formula	symmetry	system	theory	remark	result
tetragonal GaAlSb2	P-4m2	substitutional Ta on the Ga site (TaGa), alloy with an ordered atomic arrangement	DD-RSH-CAM	-	zero-phonon line energy E_ZPL for capture of an electron by the defect with charge +1 0.98 eV; lattice relaxation energy for electron capture by the +1 charge state 0.08 eV; luminescence peak if a centre of charge +1 captures an electron radiatively 0.90 eV; emission FWHM at room temperature for electron capture in charge state +1 0.15 eV
monoclinic As2Se3	-	Pt at an interstitial site (Pt_i)	r2SCAN+rVV10 with HSE06 band edges	a lower state may be missing	zero-phonon line energy E_ZPL for capture of an electron by the defect with charge +2 1.02 eV; lattice relaxation energy for electron capture by the +2 charge state 0.24 eV; classical energy barrier to non-radiative electron capture by the defect in charge state +2 0.64 eV